First-principles data

Within r²SCAN+rVV10, one Ti adatom on strained Cu(100) (εxx = εyy = +3%) is found to have a distance to the nearest Cu atom (at its lowest site) of 2.51 Å, a height above the clean surface's outermost atom (at its lowest site) of 1.65 Å, a Bader charge (at its lowest site) of 0.97 e and a magnitude of its Hirshfeld spin moment (at its lowest site) of 1.80 μB.